Computed values

Q: What does r2SCAN on r2SCAN+rVV10 geometries give for a t-ZrO$_{2}$ (101) slab in vacuum (P42/nmc, 6 cation layers) (indexed on a 3.6 × 3.6 × 5.2 Å cell, with 2 H2O taken up on each face, doped with 2 N for O and 1 O vacancy per 45 Å² cell, dopants in the outermost cation layer) (remark: not checked against measurements)?
A: The solution energy (taking up NH3 and giving off H2O) is 1.266 eV per N.

Q: What does one-shot HSE06 on r2SCAN+rVV10 orbitals and geometries give for an unsupported 6-cation-layer Hf$_{0.5}$Zr$_{0.5}$O$_{2}$ ($\bar{1}$11) slab cleaved from the monoclinic P21/c phase (Hf and Zr in alternate planes, bare, doped with 1 N for O and 1 F for O per 44 Å² cell, dopants in the outermost cation layer) (remark: not checked against measurements)?
A: The solution energy (taking up HF and NH3 and giving off H2O) is 0.880 eV per N.

Task: estimate the LDA on r2SCAN+rVV10 geometries result for a substrate-free TiO$_{2}$ film (tetragonal rutile, P42/mnm) with (110) orientation and 6 layers of cations (2×1 cell, bare, doped with 1 N for O and 1 F for O per 38 Å² cell, dopants in the second cation layer) (remark: not checked against measurements).
Answer: solution energy (taking up HF and NH3 and giving off H2O) 1.468 eV per N and change on doping in the vacuum-level step (face near the dopants minus far face) 0.00 eV

Task: estimate the r2SCAN on r2SCAN+rVV10 geometries result for an unsupported w-ZnO(0001) film (P6_3mc, 7 cation layers) (2×2 cell, with 2 × (OH⁻ added on the positive face and H⁺ added on the negative face), doped with 2 N for O and 1 O vacancy per 36 Å² cell, dopants in the middle layers) (remark: not checked against measurements; unsure, as the film's gap is nearly or fully closed in r2SCAN+rVV10).
Answer: solution energy (taking up NH3 and giving off H2O) 3.114 eV per N